Calculated properties

reaction IrCl(CO)3(g) + 1/4 Si2H6(g) → Ir(s) + 1/2 SiCl2(g) + 3 CO(g) + 3/4 H2(g) by optB88-vdW//rev-vdW-DF2 (remark: this method missed its lab check, putting depositions too far uphill) => electronic reaction energy 1.82 eV, reaction free energy with each gas at 1 bar (200 °C) -0.29 eV, reaction free energy with each gas at 1 bar (300 °C) -0.69 eV, reaction free energy with each gas at 1 bar (400 °C) -1.08 eV
monoclinic GaInO4Zn in P2/m, No. 10, S substituting for O (SO), with its cations ordered, on the O site with 1 Ga + 3 In neighbours at a mean 2.15 Å, net spin 1 μB at charge +5 and 0 μB at charge +4, in a metastable form at charge +4 by DD-r2SCAN + one-dimensional multiphonon theory with HSE06 coupling (remark: it has rearranged away from the named sites; one charge is never the lowest (negative U); an unsure charge correction; from an extrapolated curve; other routes probably dominate; such values missed their lab check badly, and real capture can be far faster) => direct multiphonon capture cross-section at 300 K (electron capture at charge +5) 2.2e-17 cm²
second transition state in the aqueous cleavage of the Si-Si bond of Si(OH)F2-SiH3 (a cluster model of silicon) by F⁻, 3 further explicit waters, etchant at 1 mol/L, associative path; at this point: Si-Si breaks by ωB97M-V/SMD//B3LYP-D4 => Si-Si Wiberg bond order (bond to the leaving group) 0.17, intrinsic atomic orbital charge on the central Si 2.04 e, intrinsic atomic orbital charge on the leaving Si -0.28 e
rutile TiO2, (111) film strained 25% of the way to the lattice of MoO2, space group C2/c, the ideal rutile cell's axes a ≤ b, single domain at 0 K and fixed strain by GGA-PBEsol (remark: the same calculation in r2SCAN+rVV10 missed its lab check; undoped rutile TiO2 comes out much too soft) => lowest principal static permittivity 157, middle principal static permittivity 211, highest principal static permittivity 530